Formula; Symmetry; System; Functional; Remark; Result
decomposition of adsorbed SiH3N(CH3)2 to adsorbed SiH2N(CH3)2 and adsorbed H on the silicon-terminated (10-11) face of hexagonal MoSi2; -; -; harmonic transition-state theory on RPBE//rev-vdW-DF2; the reactant is unbound in this method, so this means little; "log₁₀ of the forward rate constant k_f (s⁻¹) at 200 °C 4.2; log₁₀ of the forward rate constant k_f (s⁻¹) at 300 °C 5.4; log₁₀ of the forward rate constant k_f (s⁻¹) at 400 °C 6.2"
bare amorphous InGaZnO4; -; Cl atom (bonded to Zr) of intact adsorbed ZrCl4, coverage 0.86 per nm²; HSE06 ΔSCF on r2SCAN+rVV10 geometries; "its lab check passed, but had no case like this; one small patch, and a learned potential made the glass"; binding energy E_b of the chlorine 2p3/2 level with respect to the vacuum level of the surface without adsorbates (calibrated to one measured line) 204.29 eV
HNEtMe adsorbed on amorphous Al2O3 with 7.2 OH per nm²; -; coverage 0.90 per nm², intact; r2SCAN+rVV10; "not checked against measurements; one small patch, and a learned potential made the glass; the surface is metastable, as it has a lower form"; E_ads (negative for stable adsorption) -1.50 eV
1T-HfSe2 monolayer, free-standing, with one top-side Se point vacancy and one Ir atom; -; -; HSE06+rVV10 on r2SCAN+rVV10 geometries; "not checked against measurements; may not be converged; leaving the opening costs more"; "permeation barrier through the sheet from the upper side, relative to the adsorption site where the atom lands 1.34 eV; penetration barrier from below, relative to the landing site 1.07 eV"
Pca2₁ Hf0.5Zr0.5O2 with 6.25% Sr on cation sites, compensated by vacancies on 3.12% of O sites; -; stress-free, one quasi-random Hf15Zr15Sr2O62 cell, single domain, axis 1 the long one and 3 along the polarization as counted from fluorite; LDA; not checked against measurements; "piezoelectric strain coefficient d33 -3.4 pm/V; piezoelectric strain coefficient d31 0.6 pm/V; piezoelectric strain coefficient d32 -4.0 pm/V; piezoelectric strain coefficient d15 -1.8 pm/V; piezoelectric strain coefficient d24 6.9 pm/V; piezoelectric strain coefficient d33,f of a laterally clamped film, along c -4.55 pm/V"
dissociation of adsorbed CH3OH into adsorbed CH3O and H on Mo(110) with 2.3 preadsorbed Cp ligands per nm²; -; 1.75 nm² cell; harmonic transition-state theory on r2SCAN+rVV10//rev-vdW-DF2; "the same calculation in rev-vdW-DF2 missed its lab check on clean surfaces' barriers; the barrier may be too high, as the path starts above the reactants' lowest state"; "log₁₀ of the forward rate constant k_f (s⁻¹) at 200 °C 10.4; log₁₀ of the forward rate constant k_f (s⁻¹) at 300 °C 10.9; log₁₀ of the forward rate constant k_f (s⁻¹) at 400 °C 11.2; log10 of the backward rate constant in site⁻¹ s⁻¹ at 300 °C and unit coverages -4.4"
CoCp2 adsorbed on a free monolayer of MoS2, with one top S in 16 missing; -; coverage 0.72 per nm², intact; HSE06-D3//r2SCAN+rVV10; "not checked against measurements; the gap nearly closes, so it's sensitive to the cell and method"; E_ads (negative for stable adsorption) -1.30 eV
aqueous cleavage of the B-O bond of B(OH)2-OSi(OH)3 (a cluster model of borosilicate glass) by water (helped by H2PO4⁻); -; 3 further explicit waters, etchant at 1 mol/L, associative path; PBE0-D3(BJ)/SMD//B3LYP-D4; this method missed its lab check; free energy of the product complex with respect to the isolated reactants at 25 °C -10.4 kJ mol⁻¹
clean Ru(0001) surface; -; band of the antisymmetric C-H stretch of CH3 bonded to C (2 modes per cell) at the reacting site after the step EtSH → SEt* + H* (EtSH dissociates at a bond to H), 1.0 nm² cell; rev-vdW-DF2; "not checked against measurements; the product may have lower forms"; infrared intensity per cell for polarization perpendicular to the surface 5.1 km/mol
RuAl; Pm-3m; Cl trapped at a vacancy of Al, Cl next to 8 Ru and 6 Al, including the vacancy's formation, Cl taken from HCl with release of H2, removed Al referred to the pure element; r2SCAN+rVV10 on rescaled r2SCAN geometries; not checked against measurements; "solution energy without ZPE correction 5.08 eV; impurity solution energy after r2SCAN zero-point correction 5.06 eV"
V_O near the interfaces of a HfO2/SiO2 bilayer on Si(001); -; 0.2 Å into the Si from interface 4, the lower (001) face of Si against SiO2, at a site bonded to 2 Si; HSE06; "one site in one model; one charge is only metastable; this method missed its lab check"; "(0/-2) charge transition level above the Si VBM 1.97 eV; depth of the (0/-2) transition level below the Si conduction band edge -0.84 eV; ε(0/-2) − E_VBM, a-HfO2 5.19 eV; separation between the amorphous HfO2 conduction-band edge and the 0/-2 trap level, E_C − E_t 0.37 eV; ε(0/-2) − E_VBM, a-SiO2 5.74 eV; separation between the amorphous SiO2 conduction-band edge and the 0/-2 trap level, E_C − E_t 1.73 eV"
isolated neutral F–Ir diatomic system; -; lowest electronic state found, the interaction energy over the bare nuclei's repulsion; scalar-relativistic r2SCAN; not checked against measurements; "screening function Φ(R = 0.2 Å) 0.216; screening function Φ(R = 0.25 Å) 0.166; screening function Φ(R = 0.3 Å) 0.128; screening function Φ(R = 0.35 Å) 0.0998; screening function Φ(R = 0.4 Å) 0.0790; screening function Φ(R = 0.45 Å) 0.0634"